Calculated properties

Calculations on the (10-10) surface of Fe2Si (P-62m) (22.2 Å film) with DFT-HSE06 yield a work function φ of 4.7 eV.
Calculations on the (0001) surface of Sr<sub>3</sub>MnN<sub>3</sub> (strontium manganese nitride) (#176) (5.2-Å-thick slab) with DFT-PBEsol yield a work function φ of 2.5 eV.
Calculations on the (311) surface of Pt (Fm-3m) (5.9 Å film) with DFT (LDA) yield a work function φ of 6.3 eV. Experiment gives Pt (Fm-3m) a work function of 5.6 eV (before Cs adsorption).
With DFT-PBEsol, we obtain for the (0001) surface of Co<sub>3</sub>Ga<sub>2</sub>Al<sub>2</sub> intermetallic (#166) (6.4-Å-thick slab) a work function φ of 4.7 eV.
With DFT-PBEsol, we obtain for the (101) surface of PtIn2 (I4/mcm) (6.4 Å film) a work function φ of 4.4 eV.
With DFT-r2SCAN, we obtain for a (001)-oriented slab of Nb<sub>3</sub>WMo<sub>2</sub> intermetallic (≈14-Å-thick layer, film plane {110} in the underlying cubic frame, outermost Mo exchanged for Co) a work function φ of 4.4 eV.
With DFT-HSE06, we obtain for the (100) surface of Co<sub>3</sub>Ag<sub>2</sub>Cu<sub>2</sub> intermetallic (#107) (5.3-Å-thick slab) a work function φ of 4.2 eV.
Calculations on the (100) surface of Nb<sub>2</sub>W<sub>2</sub>Mo<sub>3</sub> intermetallic (#12) (5.0-Å-thick slab) with DFT-PBEsol yield a work function φ of 4.1 eV.
With DFT-HSE06, we obtain for the (111) surface of Co8N (Fm-3m) (8.2 Å film) (remark: doubtful: the run may have ended in a false, metastable or unconverged electronic or spin state) a work function φ of 4.8 eV.
With r2SCAN+rVV10, we obtain for the (100) surface of SrNiGe<sub>3</sub> (strontium nickel germanide) (#107) (6.5-Å-thick slab) a work function φ of 3.9 eV.
With DFT-HSE06, we obtain for the (10-10) surface of Ca<sub>3</sub>Mg<sub>3</sub>In<sub>2</sub>Ga intermetallic (#189) (20.6-Å-thick slab) a work function φ of 3.1 eV.
Calculations on the (110) surface of TiRuRhAl intermetallic (#216) (6.4-Å-thick slab) with DFT-HSE06 yield a work function φ of 4.4 eV.